r²SCAN+D4 run on O4N3H9S2 (P1, #1) finished: energy of formation = -0.64 eV/atom